Computed values

Q: What does SevenNet-0 (machine-learned potential) give for InGa₂Al₂As₅ (space group I-4m2, #119) (remark: without LO-TO splitting)?
A: The highest-frequency Γ mode without LO–TO splitting is 326 cm^-1.

Task: estimate the PET-MAD-S 1.6 (machine-learned potential) result for CaTaN₂ (space group R-3m, #166) (remark: without LO-TO splitting).
Answer: highest-frequency Γ mode without LO–TO splitting 653 cm^-1

Q: What does r2SCAN give for InAl₂P₂Sb (space group Cm, #8) (remark: without LO-TO splitting)?
A: The highest-frequency Γ mode without LO–TO splitting is 435 cm^-1.

Q: What does PBEsol give for Sc₈Zr₂ZnHg (space group I4/mmm, #139) (uniaxially strained by +2% along [110], zero transverse strain) (remark: without LO-TO splitting)?
A: The highest-frequency Γ mode without LO–TO splitting is 223 cm^-1.

Q: What does PBEsol give for CoPt₃ (space group C2/m, #12) (+3.6% equibiaxial strain in (001), other strain components zero) (remark: without LO-TO splitting)?
A: The highest-frequency Γ mode without LO–TO splitting is 180 cm^-1.

Task: estimate the r²SCAN+D3(BJ)-ATM result for Fr₂ScInI₆ (space group Fm-3m, #225) (in the Fr₂YInI₆ lattice) (remark: without LO-TO splitting).
Answer: highest-frequency Γ mode without LO–TO splitting 185 cm^-1

Task: estimate the r2SCAN result for OsPdSb (space group F-43m, #216) (remark: without LO-TO splitting).
Answer: highest-frequency Γ mode without LO–TO splitting 220 cm^-1

Task: estimate the HSE06 result for LaAg₂Al₂ (space group I4/mmm, #139) (uniaxially strained by +3% along [110], zero transverse strain) (remark: without LO-TO splitting).
Answer: highest-frequency Γ mode without LO–TO splitting 325 cm^-1